Calculated properties

* GaHf3C2(0001) surface (P63/mmc): RPA, on RPBE's structures CO adsorption energy E_ads calculated within the random-phase approximation (RPA) -2.40 eV
* TaCoNi2 (Amm2), (100) surface: RPA, on RPBE's structures CO adsorption energy E_ads calculated within the random-phase approximation (RPA) -1.62 eV
* GaNdSb2(001) surface (I-42d), sites: 1: RPA, on RPBE's structures CO adsorption energy E_ads calculated within the random-phase approximation (RPA) -1.06 eV
* GaNb3Si(001) surface (Cmmm), sites: 2: RPA, on RPBE's structures CO adsorption energy E_ads calculated within the random-phase approximation (RPA) -3.27 eV